Compound & Symmetry & Case & Theory & Result \\
\hline
SrCaScIrO$_6$ & F$\bar{4}$3m, No. 216 & - & vdW-DF2 & calculated band-gap energy 0.0 eV \\
Al6N5P & Cm & -2% biaxial strain in the (001) plane & DFT (PBE) & CBM effective mass 0.27 mₑ \\